α-Al2O3, point defect Ni_i, charge +3, spin 1/2, about Ci symmetry, nucleus: Ni with 6 O at 1.85 to 1.98 Å and 2 Al at 2.27 to 2.28 Å, part of the defect and with the most spin; PBEsol on HSE06 geometries (remark: transition-metal guests' couplings missed their lab check; much of the isotropic part may be the PAW potential's error; the orbital term is left out, and may be large); A_iso(⁶¹Ni): 41.2 MHz
wurtzite AlN, point defect Ni_Al, charge -1, spin 1, about Cs symmetry, nucleus: Ni with 4 N at 2.01 to 2.03 Å, part of the defect and with the most spin; r2SCAN on HSE06 geometries (remark: transition-metal guests' couplings missed their lab check; much of the isotropic part may be the PAW potential's error; the orbital term is left out, and may be large); A_iso(⁶¹Ni): 40.1 MHz
diamond cubic Si (space group Fd-3m, No. 227), Ni_i–Zn_Si, charge 0, spin 1, about C3v symmetry, nucleus: Ni with 1 Zn at 2.30 Å and 6 Si at 2.48 to 2.59 Å, part of the defect and with the most spin; r2SCAN on HSE06 geometries (remark: transition-metal guests' couplings missed their lab check; the ground state is unsure; much of the isotropic part may be the PAW potential's error; the orbital term is left out, and may be large); A_iso(⁶¹Ni): 31.3 MHz